| Formula | Case | Functional | Average length of the bonds undergoing the stretching vibration [Å] |
|---|---|---|---|
| α-cristobalite SiO2(101) with a single-silanol density of 4.9 nm⁻² | band of the Si-O stretch of OH bonded to Si (mixed with the bend of OH bonded to Si; motion of the slab's own bonds; the higher in wavenumber of 2 such; 2 modes per cell) at the reacting site before the step O-SiMe3* + AlMe2(OiPr) → O-AlMe(OiPr)* + SiMe4 (earlier: SiMe3(NMe2) binds at O-H and loses NMe2 as HNMe2), 1.6 nm² cell | rev-vdW-DF2 | 1.639 |